1. a-Hf33.33O66.67, substitutional Co impurity at the Hf site (CoHf), arithmetic mean over sites: DFT-HSE06 (remark: this method failed its lab check; a learned potential made the glass) defect U_eff, charge state -2 2.86 eV
2. amorphous LaAlO3, interstitial Au, mean over sites: DFT-HSE06 (remark: this method failed its lab check; a learned potential made the glass) defect U_eff, charge state +1 2.71 eV, defect U_eff, charge state 0 -0.89 eV
3. a-Si42.86N57.14, interstitial C (C_i), arithmetic mean over sites: DFT-HSE06 (remark: this method failed its lab check in oxides; a learned potential made the glass; only 1 of 6 sites gave a value) defect U_eff, charge state +2 2.79 eV
4. amorphous O-In-Ga-Zn (14.3 at.% In, 14.3 at.% Ga and 14.3 at.% Zn, balance O), chromium-for-indium substitution (CrIn), mean across sites: DFT-HSE06 (remark: this method failed its lab check; a learned potential made the glass; only 3 of 6 sites gave a value) defect U_eff, charge state +2 0.92 eV
5. a-Ta28.57O71.43, substitutional Ni impurity at the Ta site (NiTa), arithmetic mean over sites: DFT-HSE06 (remark: this method failed its lab check; a learned potential made the glass; only 3 of 6 sites gave a value) defect U_eff, charge state -3 2.90 eV
6. amorphous In2O3, N on O's site, mean over sites: DFT-HSE06 (remark: this method failed its lab check; a learned potential made the glass) defect U_eff, charge state 0 -0.31 eV
7. a-Hf16.67Si16.67O66.67, substitutional Ni impurity at the Hf site (NiHf), arithmetic mean over sites: DFT-HSE06 (remark: this method failed its lab check; a learned potential made the glass) defect U_eff, charge state -2 3.19 eV
8. a-Zr33.33O66.67, substitutional Co impurity at the Zr site (CoZr), arithmetic mean over sites: DFT-HSE06 (remark: this method failed its lab check; a learned potential made the glass) defect U_eff, charge state -2 2.84 eV
9. a-Si40N40O20, substitutional Co impurity at the Si site (CoSi), arithmetic mean over sites: DFT-HSE06 (remark: this method failed its lab check in oxides; a learned potential made the glass; only 1 of 6 sites gave a value) defect U_eff, charge state -1 1.36 eV
10. a-Al50N50, substitutional Ir impurity at the Al site (IrAl), arithmetic mean over sites: DFT-HSE06 (remark: this method failed its lab check in oxides; a learned potential made the glass) defect U_eff, charge state +1 0.71 eV, defect U_eff, charge state 0 0.97 eV, defect U_eff, charge state -1 0.23 eV